Calculated properties

At the r²SCAN level, Ga-site Hg (HgGa) in zincblende gallium arsenide (F-43m) (charge state -1) shows a mean Bader charge on 4 As atoms at 2.6 Å from the defect centre of -0.57 e and a mean Bader charge on 12 Ga atoms at 4.0 Å from the defect centre of 0.67 e. At the r2SCAN+rVV10 level, the band of the Mo-Cl stretch of Cl bonded to Mo (mixed with the Hf-O stretch of O bonded to Hf and Mo; Hf-O stretch of OH bonded to two Hf; 2 modes per cell) at the reacting site after the step O-H* + MoO2Cl2 → O-MoO2Cl* + HCl on hydroxylated monoclinic HfO2(-111), with 2.3 terminal OH and 2.3 bridging OH per nm² (1.3 nm² cell) (remark: such values missed their lab check in r2SCAN+rVV10; the product may have lower forms; less sure, as it couples to atoms that were held) shows a lower end of the band's harmonic frequency range of 406 cm⁻¹ and a ν̃_harm of the band's highest-wavenumber component of 420 cm⁻¹.